Simulation summary

barium scandium zirconium oxide (Ba3Sc2ZrO9) (P-3m1), substitutional Mg on the Sc site (MgSc), 25% Mg | r2SCAN+D3(BJ)-ATM | electronic DOS in a window of about ±0.4 eV centered on the Fermi energy 0.894 states/eV per atom
intermetallic Zr4FeGa (P4/mcc), neutral interstitial Ga (Ga_i), 24-atom cell | HISS | electronic DOS in a window of about ±0.4 eV centered on the Fermi energy 0.703 states/eV per atom
Br5ClRb2W (I4mm), neutral Br vacancy defect (VBr) (site 1 of 2), 36-atom cell | r2SCAN+SOC (remark: doubtful: a missing or small moment may come from starting with too little spin, or none) | electronic DOS in a window of about ±0.4 eV centered on the Fermi energy 0.688 states/eV per atom
Mg2Pt3Al (Cmmm) | DFT (PBEsol) | electronic DOS in a window of about ±0.4 eV centered on the Fermi energy 0.233 states/eV per atom